Simulation summary

crystal & symmetry & system & theory & result \\
\hline
PbMgSe$_{2}$ (lead magnesium selenide) & R$\bar{3}$m & (11$\bar{2}$0)-oriented surface, 4.1 Å thick layer & HSE06@PBE & calculated band gap 3.0 eV \\
K3AgCrSeO8 & P3m1 & - & PBE & energy of formation -1.5 eV per atom \\
gamma-diindium trisulfide & P$\bar{3}$m1 & isolated sheet, 3-layer stack & HSE06@PBE & ionization potential 7.3 eV \\
marcasite-type RuSb2 & Pnnm & (100) surface, 15.0 Å film & revPBE & work function 4.5 eV \\